Computed values

[r2SCAN+rVV10] isolated In adatom on F-passivated Si(111) with one F per top-layer Si atom (remark: may depend on the cell and k-mesh; an idealized termination): shortest adatom–F bond length at the saddle point of the hop with the lowest activation energy = 2.42 Å, adatom height at the transition state of the easiest hop, relative to the clean surface's outermost atom = 1.53 Å, abs(μ_spin) on the adatom (Hirshfeld, easiest-hop saddle) = 0.00 Bohr magnetons